At the DFT-PBEsol level, magnesium zirconium nitride (MgZr₃N) [#221] shows a volume of 18.0 Å³/atom.
According to DFT-PBEsol, Sn2Te [P63/mmc] has a density of states within about 0.2 eV of the Fermi level of 0.459 states/eV per atom, a Drude plasma energy (mean over directions) of 6.224 eV, a Drude plasma energy (in the basal plane) of 6.526 eV, a Drude plasma energy (along c) of 5.571 eV, a resistivity times mean free path, ρλ (mean over directions) of 13.82 10⁻¹⁶ Ω m² and a resistivity times mean free path, ρλ (in the basal plane) of 12.34 10⁻¹⁶ Ω m².
According to DFT (LDA), the Ti-Au-Al compound TiAuAl [#216] has a lowest optical phonon at the zone centre (negative if imaginary) of 237.0 cm⁻¹.
According to rMS-RPBEl, vanadium thallium fluoride (VTl₂F₄) [#139] has a density of states within about 0.2 eV of the Fermi level of 0.226 states/eV per atom, a spin polarisation near the Fermi level of 83.09 % and a largest spin moment on one atom of 2.628 μB.
According to BEEF-vdW, magnesium zinc silicide (MgZnSi) [#216] has a theoretical band gap of 0.00 eV.
According to DFT (LDA), zirconium tungstate [#12] (remark: doubtful: it includes the strain energy of another functional's geometry) has a formation energy of -2.70 eV/atom.
According to GFN1-xTB (tight binding), wurtzite gallium arsenide [#186] (+1.5% biaxial strain in the (11-20) plane) has a lowest optical phonon at the zone centre (negative if imaginary) of 49.05 cm⁻¹.
At the rSCAN level, gold gallium sulfide (AuGaS₂) [#122] shows an electron effective mass of 0.08 m_e.
At the DFT-PBEsol level, ordered LaSn₀.₂₅Ge₀.₇₅ [#8] (-2% biaxial strain in the (010) plane) shows a lowest optical phonon at the zone centre (negative if imaginary) of 62.26 cm⁻¹.
At the DFT-PBEsol level, ordered Ba₂Mg₀.₅Zn₀.₅ [#123] (remark: without LO-TO splitting) shows a highest zone-center phonon of 162 cm-1.
According to r2SCAN+rVV10, lead scandium ruthenium oxide (PbSc₂RuO₆) [#146] (+1% biaxial strain in the (0001) plane) has a largest spin moment on one atom of 1.278 μB, an energy relative to the unstrained cell of 1.937 meV/atom and a mean in-plane stress, positive in tension of 2.580 GPa.
At the HSE12s level, rock-salt scandium monoselenide [#225] (remark: without LO-TO splitting) shows a highest zone-center phonon of 250 cm-1.
According to DFT-HSE06, B2 RuAl [Pm-3m] (-1.2% uniaxial strain along [001]) has a density of states within about 0.2 eV of the Fermi level of 0.621 states/eV per atom and a mean Fermi velocity of 6.782 10⁵ m/s.
According to DFT-r2SCAN, calcium zinc oxide (Ca₃ZnO₄) [#65] (-0.8% uniaxial strain along [001]) has a lattice constant a of 6.561 Å, a lattice constant b of 9.435 Å, a lattice constant c of 3.277 Å, a density of 4.086 g/cm³, a mean distance to the nearest neighbour of 2.293 Å and a shortest distance from Zn to its first shell of neighbours of 2.241 Å.
At the r2SCAN-L level, Ba₂Rh₄Ga₂AsP [#38] shows a volume of 21.2 Å³/atom.
According to DFT-PBEsol, the In-Zn compound InZn [#59] (on the lattice of InSn) has a mean distance to the nearest neighbour of 2.948 Å and a mean distance from the Zn site to its 12 nearest neighbours of 3.353 Å.
According to DFT-PBEsol, Cd3HgSb4As3P [R3m] has a volume of 24.0 Å³/atom.
At the SevenNet-0 (machine-learned potential) level, TaRe3 [P4/nmm] shows a volume of 15.8 Å³/atom.
According to optB88-vdW, the Y-Hf-Pd-Cu compound YHfPdCu [#216] has a volume of 19.3 Å³/atom.
At the MVS level, MgCd₂SSe₂ [#156] shows a theoretical band gap of 1.44 eV.
At the DFT-PBEsol level, strontium hexafluoroplumbate [#148] (remark: without LO-TO splitting) shows a highest zone-center phonon of 541 cm-1.
According to DFT-PBEsol, MgTlAsCl₆ [#149] has a formation energy of -1.18 eV/atom.
In experiments on unstrained Bi (R-3m), the smallest direct gap is 0.01 eV (semimetal, gap at L point, approximate). At the HSE12 level, rhombohedral Bi [R-3m] (+0.8% biaxial strain in the (11-20) plane) shows a theoretical band gap of 0.00 eV.
According to MS-PBEl, Ga₂AlNP₂ [#119] (+3% uniaxial strain along [001]) has an energy relative to the unstrained cell of 4.523 meV/atom and a uniaxial stress, positive in tension of 3.136 GPa.
According to DFT-HSE06, ScAuO2 [R-3m] (+1% biaxial strain in the (0001) plane) has a theoretical band gap of 3.07 eV.
At the PET-OMAD-S (machine-learned potential) level, the Mg-Ta-Ir compound MgTaIr₂ [#225] shows a volume of 15.3 Å³/atom.
At the vdW-DF2 level, vanadium sulfide (V₃S₂) [#139] (on the lattice of Ta3S2) shows a theoretical band gap of 0.00 eV.
At the DFT-PBEsol level, the Zn-Rh-Pt compound ZnRh₂Pt [#139] shows a resistivity at 300 K of 47.5 μΩ cm.
According to DFT-PBEsol, Y₂Mn₃FeAl₄C₂ [#69] has an energy of mixing from YMn2Al2C and YFe2Al2C in the P4/mmm structure of 3.271 meV/atom, a Poisson's ratio (Hill average) of 0.229, a longitudinal speed of sound in a polycrystal of 7.360 km/s, a transverse speed of sound in a polycrystal of 4.362 km/s and an elastic Debye temperature of 601.4 K.
According to PBEsol+D3(BJ), beryllium telluride [#216] (+6.75% shear strain between [110] and [001]) has a static dielectric constant of 8.5.
At the DFT-HSE06 level, scandium magnesium aluminum oxide (ScMg₃AlO₆) [#160] (remark: doubtful: it includes the strain energy of another functional's geometry) shows a formation energy of -3.06 eV/atom.
At the DFT-r2SCAN level, the Rh-In compound RhIn₂ [#225] shows a formation energy of -0.40 eV/atom.